Simulation summary

rhombohedral BiSb3Te6 (space group R3m) ((010) in-plane biaxial strain of +3%) was studied in PBE+D3(BJ), where its volume equals 33.3 Å³ per atom.

Within r²SCAN, cubic Mo3Sn (space group Pm-3n) (in the unit cell of Nb3Sn) is found to have a mean distance to the nearest neighbour of 2.730 Å and a mean distance from the Mo site to its 14 nearest neighbours of 3.082 Å.